Gd3Ni6Ga2 [Im-3m], (310) surface
functional: r2SCAN
surface formation energy: 1.6 J m⁻²

orthorhombic Fe2ZrO5 [Cmcm]
functional: r2SCAN+U
computed band gap: 2.6 eV

hexagonal CaAgBi(11-20) [P63mc]
functional: r2SCAN
surface formation energy: 0.7 J m⁻²

monoclinic Zn2As2O7 (zinc pyroarsenate) [C2/c]
functional: HSE06
E_f: -1.4 eV/atom

orthorhombic ZrFe4As2 [Pnnm]
functional: r2SCAN
shear modulus μ: 55 GPa
modulus of elasticity: 146 GPa

CsNa2FeO3 [Cmcm]
functional: r2SCAN+U
energy gain of the lowest magnetic state found (collinear or noncollinear) over the trial's own order: 0.0 meV per magnetic atom
non-collinear energy gain ΔE at fixed cell and atomic positions: 0.0 meV per magnetic atom
energy gain of noncollinear order over the lowest collinear state: 0.0 meV per magnetic atom
stabilisation energy of non-coplanar magnetic order with respect to the lowest-energy planar or collinear order: 0.0 meV per magnetic atom
energy of the FM state above the lowest magnetic order (collinear or noncollinear): 157 meV per magnetic atom
net magnetization μ₀M with unconstrained spin directions: 0.00 T

trigonal BaIn2Ge2 [P-3m1]
functional: r2SCAN
shear modulus μ: 27 GPa
modulus of elasticity: 69 GPa

Au2RhSn [P4/mmm]
functional: r2SCAN
density: 14.83 g/cm^3
atomization energy per atom: 3.97 eV/atom
density of states at the Fermi energy: 0.563 per eV per atom

Fe4Ni5 [I4/mmm], (107) surface
functional: r2SCAN
surface formation energy: 2.4 J m⁻²

AgCd2AlTe4 [I-42m]
functional: r2SCAN
density: 5.48 g/cm^3
energy relative to the most stable decomposition products: 1 meV per atom
atomization energy per atom: 2.71 eV/atom

tetragonal Zr3Ni4Sb4 [I-42m]
functional: the RPA on the volume (on r2SCAN's orbitals)
RPA atomic volume: 20.02 Å³/atom

tetragonal HfCuSiAs(113) [P4/nmm]
functional: r2SCAN
electron work function: 4.5 eV

cubic Sm3Au3Bi4(211) [I-43d]
functional: r2SCAN
remark: may be polar
surface formation energy: 0.8 J m⁻²

orthorhombic ScCoSi3 [Cmmm]
functional: r2SCAN
compression modulus: 139 GPa

NaLi2Sb [Fm-3m]
functional: HSE06
computed band gap: 1.2 eV

monoclinic C6H14N4(10-1) [C2/c]
functional: r2SCAN+rVV10
surface formation energy: 0.2 J m⁻²

monoclinic Fe8Co2Ga(101) [C2/m]
functional: r2SCAN
electron work function: 3.9 eV

CaMnFeGe2 [I-4m2]
functional: r2SCAN
shear modulus μ: 46 GPa
modulus of elasticity: 116 GPa

tetragonal Mn8Co [I4/mmm]
functional: r2SCAN
E_f: -0.1 eV/atom

orthorhombic VO (vanadium monoxide) [Pmmn]
functional: HSE06
max. atomic moment: 2.16 Bohr magnetons
μ0M: 0.00 T
ferromagnetic stabilization energy relative to the lowest competing magnetic order: -357 meV per magnetic atom

monoclinic Bi3MnO7 [Pm]
functional: r2SCAN+U
volume per atom: 14 Å³/atom

cubic Al4As3P [P-43m]
functional: diffusion Monte Carlo on cohesion (with LDA's fixed nodes)
E_coh (DMC): 3.93 eV/atom

trigonal CdPtTeO6 [P-31c]
functional: r2SCAN+rVV10
volume per atom: 12 Å³/atom

rhombohedral Ni3(O2)4 [R-3]
functional: r2SCAN
max. atomic moment: 1.39 Bohr magnetons
μ0M: 0.13 T
unsigned degree of spin polarisation at EF: 38 %
ferromagnetic stabilization energy relative to the lowest competing magnetic order: -20 meV per magnetic atom